| formula | system | method | remark | E − E_polar [meV per 8-atom cell] |
|---|---|---|---|---|
| monolayer of NbOBr₂ isostructural with NbOI₂ | at +2% strain along the metal-oxygen chain axis with the other axis held, in a form with the cell's two metals shifted opposite ways, on the polar form's lattice | r²SCAN | not checked against measurements | 17.33 |